1. cassiterite (tin dioxide), p-type conduction: PBEsol on HSE06 bands μ_drift (300 K) 20 cm²/Vs, 300 K thermoelectric weighted mobility (μW) 36 cm²/Vs, diffusivity at 300 K 0.52 cm²/s, transport lifetime τtr at 300 K 18 fs, acoustic phonon contribution to resistivity (to the nearest 5%) 5, conductivity effective mass at 300 K 1.6 m0